| formula | space group | system | functional | remark | result |
|---|---|---|---|---|---|
| [1-10] asymmetric tilt boundary Σ3(441)/(225) in BCC Mo | - | - | r²SCAN + Landauer transport | this method missed its lab check; may not be converged | specific resistance 0.888 fΩ m²; mean electron reflection probability (incident from the (441) grain) 50.8 %; mean electron reflection probability (incident from the (225) grain) 52.2 %; Landauer conductance per area 0.5795 ×10¹⁵ S/m² |
| single Ir adatom at a triangular-microfacet step edge (B step) on the (111) face of Cu | - | - | transition-state theory on RPBE with r²SCAN+rVV10's prefactor | the same calculation in r2SCAN+rVV10 missed its lab check on barriers; the adatom is metastable, as it's lower once it enters or rearranges the surface | rate per path of hopping on the terrace (25 °C) 3e+10 s⁻¹; rate per path of hopping on the terrace (100 °C) 7e+10 s⁻¹ |
| methyl-terminated OSG (SiCOH) with Me/Si ≈ 0.67 (Si27C18O45H54 cell) | - | reaction Si-CH3 + HBr → Si-Br + CH4 of one molecule with one Si-CH3 bond, one site picked for a low-lying TS, d(Si–C) = 1.83 Å, attacked Si bound to 3 O + 1 C, leaving C to 3 H + 1 Si, ∠Si–C–X = 110°, 110°, 113° | transition-state theory on r²SCAN+rVV10 | not checked against measurements; the glass is a bond-switching model; may be several orders of magnitude too high; no tunnelling or back reaction | log10 of the rate constant in s⁻¹ (once the molecule is beside the bond, 25 °C) -14.1; log10 of the rate per bond in s⁻¹ (in equilibrium with the gas at 1 bar, 25 °C) -16.2 |
| MoSi2 | I4/mmm | off-center Ar on Mo's site | DFT (r2SCAN) | not checked against measurements; may not be converged with the cell's size | formation energy relative to that of Ar's most stable site (extreme Mo-rich limit, where a native defect costs no energy) 6.55 eV; formation energy relative to that of Ar's most stable site (extreme Si-rich limit, where a native defect costs no energy) 0.00 eV; formation energy relative to that of Ar's most stable site (chemical potentials midway between their two extremes) 2.12 eV |
| gaseous ScCp⁺ | - | doublet, cation of: (cyclopentadienyl)scandium | ωB97X-D3(BJ) | - | shortest Sc-C distance (center to ligand) 2.322 Å; longest Sc-C distance (center to ligand) 2.399 Å |
| 4H-carborundum | - | N atom occupying a C lattice site paired with a C vacancy, 4H polytype, charge -1, on the C site with 4 Si at 1.89 Å and the C site with 4 Si at 1.88 to 1.90 Å, atom: Si with 2 C at 2.15 to 2.16 Å, 3 Si at 2.32 to 2.42 Å and 1 N at 2.67 Å, 1.1 Å from the defect | PBEsol ΔSCF on r²SCAN geometries | such values missed their lab check; the frozen core may make Si's shifts 10 to 20% too large | core-level Si 2p binding-energy shift (relative to the same site in the perfect crystal) -1.25 eV; core-level Si 2p binding-energy shift (relative to the mean over Si's sites in the perfect crystal) -1.23 eV |
| NHNH adsorbed on Ru(0001) precovered with 9.8 F per nm² | - | 1.02 nm² cell | rev-vdW-DF2 | - | net Bader charge on the adsorbate -0.20 e; work function change on adsorption -0.68 eV; highest harmonic wavenumber of the adsorbate 3221 cm-1 |
| gas-phase reaction Si(NHEt)(OMe)3 → SiH(OMe)3 + HN=CHMe | - | - | transition-state theory on ωB97M-V//PBE0-D3(BJ) | not checked against measurements | log10 of the high-pressure rate constant in s⁻¹ (200 °C) -22.4; log10 of the high-pressure rate constant in s⁻¹ (300 °C) -16.2; log10 of the high-pressure rate constant in s⁻¹ (400 °C) -11.8 |
| Cu on Ta's site in amorphous Ta50N32O18 | - | mean over sites | PBEsol on r²SCAN geometries | not checked against measurements; a learned potential made the glass; only 2 sites gave a value; sites were chosen for an easy hop of the host's atom | barrier to hop into a neighbouring Ta vacancy 1.00 eV; activation energy of the vacancy hop relative to Ta's own (barrier difference less binding) -0.91 eV |
| bare TiN(100) slab | - | reaction AlMe2(OiPr) → C5H12AlO* + H* (by C-H scission, with the H going to the surface's N; AlMe2(OiPr) = isopropoxodimethylaluminium), 1.16 nm² of surface per supercell | r²SCAN+rVV10 | - | H-N distance at the transition state (a bond that the reaction forms) 1.20 Å; C-H distance at the transition state (a bond that the reaction breaks) 1.55 Å; lower bound on the transition state's imaginary frequency 945 cm-1 |
| single gas-phase pair of neutral Ne and Fe atoms | - | for the lowest-energy unrestricted determinant found | scalar-relativistic r²SCAN | - | expectation value of S² (1 Å apart) 2.01; expectation value of S² (1.1 Å apart) 2.01; expectation value of S² (1.2 Å apart) 2.03; expectation value of S² (1.3 Å apart) 6.03; expectation value of S² (1.4 Å apart) 6.03; expectation value of S² (1.5 Å apart) 6.03 |
| gas-phase dissociative ionization e⁻ + BMe(OMe)2 → B(OMe)2⁺ + CH3 + 2 e⁻ | - | - | r²SCAN-D4//ωB97X-D3(BJ) | not checked against measurements | thermochemical threshold energy at 0 K 10.36 eV |
| amorphous In-Ga-Zn-O (In:Ga:Zn = 4:2:3) | - | Zn atom (bonded to 5 O at 1.92 to 2.38 Å), defect-free, melt-quenched sample 6 | DFT (r2SCAN) | such values missed their lab check; a learned potential made the glass | quadrupole coupling C_Q of ⁶⁷Zn -13.4 MHz; field-gradient asymmetry η 0.61 |
| amorphous In-Ga-Zn oxide (In:Ga:Zn = 1:4:1) | - | Ga atom (bonded to 4 O at 1.86 to 1.90 Å) (the higher in coupling of 2 such), defect-free, quenched sample 1 | HSE06 on r²SCAN geometries | such values missed their lab check; a learned potential made the glass | quadrupole coupling C_Q of ⁷¹Ga 22.2 MHz |
| Cl adatom overlayer on Co/Si-terminated CoSi2(110) | - | slab area 1.21 × 10⁻¹⁴ cm² per cell | rev-vdW-DF2 | - | work function (6.6 per nm²) 5.03 eV; mean Bader charge per adsorbate (6.6 per nm²) -0.62 e; work function (8.2 per nm²) 4.97 eV; mean Bader charge per adsorbate (8.2 per nm²) -0.62 e; work function (9.9 per nm²) 4.81 eV; mean Bader charge per adsorbate (9.9 per nm²) -0.62 e |
| the gas-phase dissociative electron attachment e⁻ + Ta(SH) → Ta + SH⁻ | - | - | PBE0-D3(BJ)//ωB97X-D3(BJ) | not checked against measurements; a ground state's spin is unsure; an atom's spin-orbit lowering may be too small | thermochemical threshold energy at 0 K 1.23 eV |
| one Zn atom on free-standing pristine monolayer 1T-HfS2 | - | - | r²SCAN+rVV10 | this method missed its lab check | binding energy (at its deepest site, against the free atom, positive if bound) 0.18 eV; energy relative to bulk Zn (at its deepest site) 1.51 eV |
| the reaction CH3CCHC(CH3)O* → CH3CCHCCH3* + O* on Al-terminated RuAl(100) | - | - | RPBE//rev-vdW-DF2 | not checked against measurements | reaction energy (each species adsorbed separately) -0.37 eV |
| amorphous In-Ga-Zn oxide (In:Ga:Zn = 1:3:2) | - | O atom (neighbours Ga at 1.92 Å (which has 4 O), Ga at 1.93 Å (4 O), In at 2.14 Å (5 O); 2.51 Å from the defect) at an O vacancy (charge +2; the missing O was bonded to 1 In and 3 Ga; nearest metals Ga at 2.2 Å, In at 2.3 Å, Ga at 2.5 Å, Ga at 2.6 Å and Ga at 3.0 Å), 1 eV broadening, energy scale calibrated to ZnO's measured peak | r²SCAN with a full core hole | not checked against measurements; a learned potential made the glass | peak cross-section of the O K-edge absorption (1st of 4 peaks) 1.27 Mb; peak cross-section of the O K-edge absorption (2nd of 4 peaks) 0.77 Mb; peak cross-section of the O K-edge absorption (3rd of 4 peaks) 0.40 Mb; peak cross-section of the O K-edge absorption (4th of 4 peaks) 0.40 Mb |
| hexagonal SiC (4H, P6₃mc) with 3.0×10²¹ In atoms/cm³ occupying 6.25% of the C positions | - | periodically repeated neutral dopants, h site coordinated by 4 Si, r2SCAN lattice constants of the pristine host, site symmetry 3m, no SOC | TASK on r²SCAN geometries | not checked against measurements; another form is close in energy, and other methods may prefer it; the conduction band edge is ill-defined | shift on doping of the fourth-lowest level into which the conduction band edge splits (majority spin) 0.480 eV; spectral weight of the fourth-lowest level into which the conduction band edge splits (majority spin) 10 %; shift on doping of the fifth-lowest level into which the conduction band edge splits (majority spin) 0.970 eV; spectral weight of the fifth-lowest level into which the conduction band edge splits (majority spin) 8.0 % |
| amorphous In-Ga-Zn oxide (In:Ga:Zn = 3:1:1) | - | O atom (bonded to 1 In and 2 Ga; 3.75 Å from the defect) at an O vacancy holding one H (charge +1; as H on metal; the missing O was bonded to 2 In and 1 Zn; nearest metals In at 1.8 Å, Zn at 1.9 Å, In at 2.1 Å, In at 3.3 Å and Zn at 3.4 Å) | LAK on r²SCAN geometries | such values missed their lab check; a learned potential made the glass; includes a lasting rearrangement of the glass | quadrupole coupling C_Q of ¹⁷O 2.85 MHz |
| α-aluminium oxide | - | Al vacancy paired with an O vacancy, energetically preferred configuration in each charge state | DD-r²SCAN | the supercell may bias an open shell's anisotropy; not checked against measurements | lowest principal value of the elastic dipole (positive if it expands the crystal) (charge +1, Fermi level at the valence band top) 2.3 eV; middle principal value of the elastic dipole (positive if it expands the crystal) (charge +1, Fermi level at the valence band top) 7.1 eV; highest principal value of the elastic dipole (positive if it expands the crystal) (charge +1, Fermi level at the valence band top) 13.5 eV |
| β-trisilicon tetranitride | - | P atom occupying a Si lattice site paired with interstitial H, charge +1, spin 1/2, about C1 symmetry, nucleus: P with 4 N at 1.65 to 1.66 Å, part of the defect, 3.11 Å from the atom with the most spin | PBEsol on HSE06 geometries | this charge is never the stable one | net spin on the atom (in its Voronoi cell) 0.003 electrons |
| clean (110) face of GaAs | - | reaction Al(CH3)3(g) → Al(CH3)2* + CH3* (dissociative adsorption; Al(CH3)2 goes to the As atom and CH3 to the Ga atom) at two bonded surface atoms (bare Ga and bare As), slab model with a 1.35 nm² lateral cell | r²SCAN+rVV10 | - | Bader charge of the reacting As atom at the transition state -1.18 e; Bader charge of the reacting Ga atom at the transition state 0.89 e; Bader charge of the reacting Al atom at the transition state 2.30 e; Bader charge of the reacting C atom at the transition state -0.50 e |
| single Cl-for-O substitution in an amorphous oxide with cation composition In:Ga:Zn = 1:3:6 | - | oxygen position formerly bound to gallium (1.83 Å), zinc (2.04 Å) and indium (2.13 Å) | DD-PBE0 | a learned potential made the glass; not checked against measurements; one site in one model | reaction energy of filling the O vacancy (negative if favourable) (from ½Cl2, charge 0 when empty and +1 when filled, Fermi level at the conduction band minimum) -2.16 eV; reaction energy of filling the O vacancy (negative if favourable) (from ½Cl2, charge +2 when empty and +1 when filled, Fermi level at the conduction band minimum) -2.94 eV |
| the reaction Mo(NH)Cl* → MoNCl* + H* on Mo/N-terminated β-Mo2N(001) | - | - | optB88-vdW//rev-vdW-DF2 | this method puts whole depositions too far uphill | reaction energy (each species adsorbed separately) 0.08 eV |
| a 5-layer stack of BN in Ab Bc Ca Ac Ba stacking | - | sites lettered from the bottom, anions in capitals | optB86b-vdW | not checked against measurements | lattice constant (fixed at the lone layer's) 2.510 Å; interlayer binding energy (per interface) 25.46 meV/Å²; electrostatic potential step (vacuum above minus below) 146.0 mV; out-of-plane 2D polarization (positive upward) 1.293 pC/m |
| rock salt tantalum monocarbide | - | Mo atom occupying a Ta lattice site | DFT (PBEsol) | not checked against measurements | change in formation energy at a hydrostatic volume change of -1.5% -47 meV; change in formation energy at a hydrostatic volume change of +1.5% 45 meV; change in formation energy at -2% biaxial strain in the (001) plane -124 meV; change in formation energy at +2% biaxial strain in the (001) plane 84 meV; change in formation energy at -1% strain under uniaxial stress along [100] -23 meV; change in formation energy at +1% strain under uniaxial stress along [100] 20 meV |
| aluminium (Al) | Fm-3m | In on a lattice site | RPBE | the same calculation in PBEsol missed its lab check | isotropic principal value of the elastic dipole (positive if it expands the crystal) 5.2 eV |
| BaGa4 | I4/mmm | r2SCAN structure | r²SCAN + SOC | - | ballistic conductance per area (across the (001) plane) 0.253 ×10¹⁵ S/m²; ballistic conductance per area (across the (100) plane) 0.416 ×10¹⁵ S/m²; ballistic conductance per area (across the (110) plane) 0.367 ×10¹⁵ S/m²; ballistic conductance per area (across the (101) plane) 0.401 ×10¹⁵ S/m²; ballistic conductance per area (across the (111) plane) 0.363 ×10¹⁵ S/m² |
| gaseous BeI⁺ | - | singlet, cation of: beryllium monoiodide | ωB97X-D3(BJ) | - | Be-I distance 2.068 Å |
| clean monoclinic HfO2(-111) slab | - | surface Hf atom (bonded to 6 O, and to N of the adsorbate; 1.1 Å below the adsorbate-free surface's top heavy atom) beside intact adsorbed SiMe3(NHSiMe3), coverage = 0.76/nm2 | PBEsol ΔSCF on r²SCAN+rVV10 geometries | its lab check passed, but had no case like this; at best metastable, as a reacted form is lower; less sure for a transition metal in a compound | core-level Hf 4f7/2 binding-energy shift (relative to the substrate's own line) 0.14 eV |